Computed values

1. 4H-silicon carbide (space group P63mc), (Ti_Si–N_i) defect complex, 4H polytype, charge 0, spin 1/2, on the quasi-cubic site of Si, about Cs symmetry, nucleus: Si with 4 C at 1.85 to 1.89 Å, 2.65 Å from the atom with the most spin, mean of 2 alike: HSE (remark: the isotropic part lacks core polarization) ²⁹Si principal hyperfine coupling constant (smallest in magnitude) -77.7 MHz, intermediate-magnitude principal value of the ²⁹Si hyperfine tensor -78.3 MHz, silicon-29 hyperfine interaction along the principal axis of strongest coupling -121 MHz
2. monoclinic HfO2 (space group P21/c), Si on Hf's site next to Sn on Hf's site, charge -1, spin 1/2, about C1 symmetry, nucleus: Si with 4 O at 1.65 to 1.72 Å, part of the defect, 3.92 Å from the atom with the most spin: HSE (remark: this charge is never the stable one; the isotropic part lacks core polarization) ²⁹Si principal hyperfine coupling constant (smallest in magnitude) -20.4 MHz, intermediate-magnitude principal value of the ²⁹Si hyperfine tensor -20.9 MHz, silicon-29 hyperfine interaction along the principal axis of strongest coupling -23.5 MHz
3. Si2N2O (space group Cmc21), Bi on Si's site, charge -2, spin 1/2, about C1 symmetry, nucleus: Si with 1 O at 1.63 Å and 3 N at 1.64 to 1.79 Å, 2.95 Å from the atom with the most spin: HSE (remark: this charge is never the stable one; the isotropic part lacks core polarization) ²⁹Si principal hyperfine coupling constant (smallest in magnitude) 3.51 MHz, intermediate-magnitude principal value of the ²⁹Si hyperfine tensor 3.77 MHz, silicon-29 hyperfine interaction along the principal axis of strongest coupling 4.28 MHz
4. ordered Hf0.5Zr0.5O2 (space group Pc), (N_O–Si_Hf) defect complex, polar orthorhombic phase, Hf and Zr in alternate (001) planes, charge +2, spin 1/2, on the O site with 2 Hf and 2 Zr at a mean 2.19 Å, about C1 symmetry, nucleus: Si with 3 O at 1.64 to 1.66 Å and 1 N at 1.81 Å, part of the defect, 1.81 Å from the atom with the most spin: HSE (remark: the isotropic part lacks core polarization) ²⁹Si principal hyperfine coupling constant (smallest in magnitude) 25.7 MHz, intermediate-magnitude principal value of the ²⁹Si hyperfine tensor 26.9 MHz, silicon-29 hyperfine interaction along the principal axis of strongest coupling 28.4 MHz
5. c-silicon, (Au_Si–Cr_i) defect complex, charge +1, spin 1, about C3v symmetry, nucleus: Si with 4 Si at 2.35 to 2.36 Å, 8.21 Å from the atom with the most spin, mean of 3 alike: HSE (remark: may be spin-contaminated; the isotropic part lacks core polarization) ²⁹Si principal hyperfine coupling constant (smallest in magnitude) 4.40 MHz, intermediate-magnitude principal value of the ²⁹Si hyperfine tensor 4.61 MHz, silicon-29 hyperfine interaction along the principal axis of strongest coupling 11.5 MHz
6. zircon (ZrSiO4), (N_O–P_Si) defect complex, charge +1, spin 1/2, about Cs symmetry, nucleus: Si with 4 O at 1.62 to 1.63 Å, 3.55 Å from the atom with the most spin, mean of 2 alike: HSE (remark: the isotropic part lacks core polarization) ²⁹Si principal hyperfine coupling constant (smallest in magnitude) 0.17 MHz, intermediate-magnitude principal value of the ²⁹Si hyperfine tensor 1.15 MHz, silicon-29 hyperfine interaction along the principal axis of strongest coupling 1.20 MHz
7. β-silicon nitride, Pd_Si, charge 0, spin 1, about C1 symmetry, nucleus: Si with 4 N at 1.69 to 1.74 Å, 3.1 Å from the atom with the most spin: HSE (remark: the ground state is unsure; the isotropic part lacks core polarization) ²⁹Si principal hyperfine coupling constant (smallest in magnitude) -2.11 MHz, intermediate-magnitude principal value of the ²⁹Si hyperfine tensor -2.59 MHz, silicon-29 hyperfine interaction along the principal axis of strongest coupling -4.70 MHz
8. zincblende Si0.5Ge0.5, vanadium in an interstitial position, an ordered alloy, charge +2, spin 3/2, about Td symmetry, nucleus: Si with 4 Ge at 2.39 to 2.40 Å, 4.62 Å from the atom with the most spin, mean of 12 alike: HSE (remark: the isotropic part lacks core polarization) ²⁹Si principal hyperfine coupling constant (smallest in magnitude) 0.33 MHz, intermediate-magnitude principal value of the ²⁹Si hyperfine tensor 0.49 MHz, silicon-29 hyperfine interaction along the principal axis of strongest coupling 0.90 MHz